Calculated properties

- gas-phase reaction PH3 + H2O → PH2(OH) + H2: transition-state theory on r2SCAN-D4//PBE0-D3(BJ) (remark: not checked against measurements; the barrier from the reactants' complex may be much higher) log10 of the rate per molecule in s⁻¹ at a co-reactant partial pressure of 100 Pa and 200 °C -25.2, log10 of the rate per molecule in s⁻¹ at a co-reactant partial pressure of 100 Pa and 300 °C -20.2, log10 of the rate per molecule in s⁻¹ at a co-reactant partial pressure of 100 Pa and 400 °C -16.7
- wurtzite AlN co-doped with Mg (4.17% of cation sites) and Ti (4.17% of cation sites), fully relaxed Al44Mg2Ti2N48 supercell, one special quasi-random structure: r2SCAN+rVV10 average Born dynamical charge of N transverse to the c axis -2.55 e, average Born effective charge of N, ∥ c -2.72 e
- oxygen-deficient Sr-doped rutile TiO2 (1 Ti-site Sr and 1 O vacancy in 8 f.u.), stress-free monoclinic cell (Cm), most stable ordering examined, axes of the rutile prototype with a ≤ b, constant-strain values for one domain at 0 K: DFT-LDA (remark: the same calculation in r2SCAN+rVV10 missed its lab check; a very soft mode makes the permittivity uncertain along one axis; the cell is polar, so this may be a frozen ferroelectric's response; its symmetry isn't settled; undoped rutile TiO2 comes out much too soft) lowest principal static dielectric constant 11.5, second-largest principal static dielectric constant 26.6, lower bound on the highest principal static permittivity 41
- GaMe3 adsorbed on dried amorphous SiO2, with strained, exposed Si and 1.4 free OH per nm², 0.69 intact molecules per nm²: RPBE-D3//r2SCAN+rVV10 (remark: the same calculation in r2SCAN+rVV10 missed its lab check; one small patch, and a learned potential made the glass; the surface is metastable, as it has a lower form; at best metastable, as a reacted form is lower in r2SCAN+rVV10) electronic adsorption energy ΔE_ads, exothermic negative -0.56 eV
- MgO (space group Fm-3m), Na on Mg's site, in its lowest form at each charge: HSE06 hybrid DFT (remark: not checked against measurements) principal value of the isotropic elastic dipole tensor, P, for q = -1 and EF = E_VBM (positive = expansive) 5.8 eV
- Pnma Rh2Si(010) with a flat, clean surface, minimal surface repeat unit: r2SCAN + Boltzmann transport (remark: this method missed its lab check on pure metals) degree of diffuse electron scattering, 1 - p (0 when purely specular) 0.458, resistivity size-effect coefficient per surface, Δρ × t, thick-film limit, average over current directions 10.76 μΩ cm nm, (ρ_film − ρ0)·t/2 for a thick film with two identical surfaces, j ∥ [100] 15.42 μΩ cm nm, (ρ_film − ρ0)·t/2 for a thick film with two identical surfaces, j ∥ [001] 6.26 μΩ cm nm, degree of diffuse electron scattering 1 - p without relaxation (0 when purely specular) 0.480, (ρ_film − ρ0)·t/2 for a thick film with two identical, totally diffuse surfaces 23.51 μΩ cm nm
- zircon (ZrSiO4), (H_{i} + F_{O}) complex, most stable geometry for each charge state: HSE06 hybrid DFT (remark: not checked against measurements) (-/0) level relative to the valence band maximum 6.04 eV, shift per unit pressure of the (0/-1) defect level measured from the valence band edge, ET − EV 25 meV/GPa, pressure coefficient of the (0/-1) transition level relative to the conduction band, as depth below the CBM 2 meV/GPa
- HF adsorbed on GaN(0001), with three Cl for every four top Ga atoms, coverage 0.95 per nm², intact: r2SCAN+rVV10 (remark: distant slab atoms move, so it may depend on the cell's size; the slab has an unscreened polarization field) shortest bond length between an F atom of the adsorbate and an Ga atom of the surface 1.96 Å, shortest H···Cl hydrogen-bond distance (adsorbate F-H donor) 1.68 Å, largest adsorption-induced change in F-H bond length 0.113 Å
- 4H-SiC (space group P6₃mc) with 1.56% of the Si atoms replaced by Ge (7.6×10²⁰ cm⁻³), r2SCAN cell dimensions of the dopant-free crystal, periodic neutral dopants, h site 4-fold coordinated by C, local point group 3m, spin-orbit effects excluded: LAK on r2SCAN geometries (remark: not checked against measurements; another form is close in energy, and other methods may prefer it) VBM energy of the doped crystal relative to the pristine VBM, after alignment at the host cores 0.005 eV, VBM spectral weight 99 %, percentage contribution of germanium to the valence band maximum (VBM) 0.7 %, host-core-aligned shift of the conduction band minimum (CBM) with doping 0.011 eV, Bloch character retained by the conduction band edge 99 %, projection of the CBM state onto Ge 0.9 %
- Si–N bond cleavage by H3PO4 together with H3O⁺ in the silicon nitride cluster model Si(NH2)3-NH2 in aqueous solution, 3 additional explicit water molecules, 1 M preassociated etchant, associative pathway: LC-ωPBE-D3(BJ)/SMD//B3LYP-D4 (remark: this method missed its lab check; probably overstates the barrier, as another protonated group would leave first; ωB97M-V's Si-N barriers are far below those from measured etch rates) largest free energy barrier at 25 °C measured from the reactants or any preceding on- or off-pathway minimum 90.2 kJ mol⁻¹, lg(k/s⁻¹) per bond from Eyring theory at 25 °C and c(preassociated etchant) = 1 mol/L -3.0
- gaseous HfCl3I⁺, doublet, cation of: trichloroiodohafnium: ωB97X-D3(BJ) q_Hirshfeld(Hf) 0.73 e, least positive Hirshfeld partial charge among the chlorine atoms -0.07 e, max. Hirshfeld charge on one Cl atom -0.05 e, q_Hirshfeld(I) 0.47 e, Hirshfeld Nα − Nβ for the Hf atom 0.01, lowest Hirshfeld spin population among the chlorine atoms 0.00
- gas-phase dissociation Hdmpd → CH3CCHC(CH2)CH3 + CH3, parent molecule: 2,4-dimethyl-1,3-pentadiene: r2SCAN-D4//ωB97X-D3(BJ) (remark: not checked against measurements) bond cleavage energy at 0 K 3.65 eV
- reaction Al(Me-amd)(CH3)* → Al(CH3)* + Me-amd* on Al-terminated θ-CuAl2(001), Me-amd: N,N'-dimethylacetamidinate: RPBE//rev-vdW-DF2 (remark: this method puts whole depositions too far uphill) reaction energy relative to isolated adsorbed species, without coadsorbate interactions -0.17 eV
- 4H-carborundum, V_{Si}-mediated P_{Si} diffusion, path: the lowest for long-range travel within one plane, charge -2: DFT (PBEsol) (remark: a rival form or path lies close; the supercell may bias an open shell's anisotropy; not checked against measurements) slope of migration energy vs. tensile biaxial strain in the (001) plane 56 meV/%, minimum strain derivative of the migration barrier over orientations, uniaxial stress along [100] (tensile strain positive) -45 meV/%, maximum strain derivative of the migration barrier over orientations, uniaxial stress along [100] (tensile strain positive) 147 meV/%
- Al(N(CH3)2) dissociation to Al + N(CH3)2 (all species adsorbed on Mo(321)): rev-vdW-DF2 (remark: this method missed its lab check) forward activation barrier from the adsorbed reactant 0.50 eV
- WN (tungsten mononitride) (space group Pm-3m), Mo_{i} defect: RPBE on r2SCAN geometries (remark: not checked against measurements) solution energy of Mo relative to bulk Mo 0.51 eV
- the aqueous equilibrium [HfCl2(OH)2(H2O)2] ⇌ [HfCl2(OH)3(H2O)]⁻ + H⁺: r2SCAN-D4/SMD//B3LYP-D4 with 12 explicit outer waters (remark: the same calculation in ωB97M-V/SMD missed its lab check; the method's mean absolute error on like measurements is 2.6 log units) acidity constant pK_a at 25 °C 2.1
- pair of neutral W and Pb atoms in vacuum, lowest state found, referenced to the free atoms: scalar-relativistic Hartree-Fock (remark: not checked against measurements; lacks spin-orbit coupling, which matters here) interaction energy ΔE_int at 1.2 Å 152.8 eV, interaction energy ΔE_int at 1.3 Å 103.0 eV, interaction energy ΔE_int at 1.4 Å 70.41 eV, interaction energy ΔE_int at 1.5 Å 48.12 eV, interaction energy ΔE_int at 1.6 Å 32.65 eV, interaction energy ΔE_int at 1.8 Å 14.85 eV
- H-covered Si(110) surface, band of the Si-H stretch of SiH bonded to Ge and two Si (one mode per cell) at the reacting site after the step H* + H* → H2(g) (at two bonded surface atoms (Ge-H and Ge-H)), slab model with a cell area of 1.3 nm²: DFT (PBEsol) (remark: not checked against measurements; the product may have lower forms; rough, from few k-points) in-plane infrared intensity Ix + Iy per cell 60 km/mol
- organosilicate glass (SiCOH) with one methyl group to three Si (modelled as Si30C10O55H30), reaction Si-O + HCl → Si-Cl + H-O of one molecule with one Si-O bond, at the bond with the lowest transition state found: r2SCAN on r2SCAN+rVV10 geometries (remark: barely checked against measurements; the glass is a bond-switching model; probably about 0.2 eV too low, to judge by coupled cluster on molecules) reaction barrier measured from the molecule's most stable state beside the bond 1.21 eV
- reduced-density amorphous InGaZnO4 (ρ = 5.53 g cm⁻³), O atom (bonded to 3 In; 2.91 Å from the defect) at an O vacancy holding one H (charge +1; as H on metal; the missing O was bonded to 3 In and 1 Ga; nearest metals Ga at 1.9 Å, In at 2.2 Å, In at 2.4 Å, In at 2.6 Å and Zn at 3.3 Å): HSE06 on r2SCAN geometries (remark: such values missed their lab check; a learned potential made the glass; includes a lasting rearrangement of the glass) C_Q(¹⁷O) 5.38 MHz
- α-aluminum(III) oxide (space group R-3c), F_{O} defect, charge 0, spin 1/2, about C2 symmetry, nucleus: Al with 5 O at 1.82 to 2.02 Å, with the most spin, mean of 2 alike: r2SCAN on HSE06 geometries (remark: this charge is never the stable one; the isotropic part lacks core polarization) ²⁷Al Fermi contact coupling A_iso 580 MHz, ²⁷Al anisotropic hyperfine constant b (A∥ = a + 2b) 22.7 MHz
- aqueous cleavage of the Si-Ge bond of SiH-Ge at a corner of a ten-atom cage cut from silicon and capped with H, as on a (111) face, with Si elsewhere (a cluster model of SiGe) by OH⁻, 3 extra explicit H2O, [etchant] = 1 M, associative alternative to the lowest pathway found: ωB97M-V/C-PCM//B3LYP-D4 (remark: this method missed its lab check; rough, as a constrained structure stands in for a saddle; ωB97M-V's barriers for Ge and SiGe are far above those from measured etch rates) free energy of activation ΔG_act (25 °C, max. rise from reactants or any prior minimum) 53.8 kJ mol⁻¹
- RuAl (ruthenium monoaluminide) (space group Pm-3m), freestanding nanowire (growth direction [100], diameter 0.58 nm), 6-atom Al3Ru3 repeat unit, axial transport at 300 K: RPBE on rescaled r2SCAN geometries (remark: not checked against measurements) ballistic quantum conductance at ΔEF = -0.2 eV 6.31 G₀, ballistic quantum conductance at ΔEF = -0.1 eV 5.34 G₀, ballistic quantum conductance at ΔEF = +0.1 eV 5.47 G₀, ballistic quantum conductance at ΔEF = +0.2 eV 4.70 G₀